First-principles data

With transition-state theory on optB88-vdW//r²SCAN+rVV10 (no better than guessing on published processes), we obtain for the initial uptake of (1,3-cyclohexadiene)(p-cymene)ruthenium with no inhibitor on Cu with native oxide, represented by Cu2O(100) bearing 5.6 bridging OH/nm², compared to a-SiO2 bearing 4.1 OH/nm² (precursor at 10 Pa) (remark: r2SCAN+rVV10 missed its lab check on sticking probabilities; first steps on ideal surfaces, not a film's selectivity; one patch of a glass that a learned potential made; the limits are for a further step that takes 1 s or no time; the slab has a lower form; this approach missed its lab check on selectivity; uptake on SiO2 may be too low; uptake on oxidised Cu may be too low) a lower limit of log10 of the uptake rate on oxidised Cu over that on SiO2 (150 °C) of -15.1, a lower limit of log10 of the uptake rate on oxidised Cu over that on SiO2 (250 °C) of -16.1, a lower limit of log10 of the uptake rate on oxidised Cu over that on SiO2 (350 °C) of -15.3, a upper limit of log10 of the uptake rate on oxidised Cu over that on SiO2 (150 °C) of 4.1, a upper limit of log10 of the uptake rate on oxidised Cu over that on SiO2 (250 °C) of -0.1 and a upper limit of log10 of the uptake rate on oxidised Cu over that on SiO2 (350 °C) of 1.4.